First-principles data

Compound & Symmetry & System & Functional & Result \\
\hline
RuCo$_5$Al$_6$ & Cmmm, #65 & - & r²SCAN & theoretical band gap E$_g$ 0.0 eV \\
Ca2Pt3PdSi4 & C222 & neutral Si interstitial, 30-atom cell & HSE & density of states within about 0.4 eV of the Fermi energy 0.295 states/eV per atom \\
AgAl$_6$ & I4/mmm, #139 & - & EAM (force field) & bulk modulus B$_0$ 85 GPa \\
Cs$_3$Rb$_2$CuBiSb & R3m, #160 & - & r²SCAN & ΔE$_f$ -0.5 eV/atom \\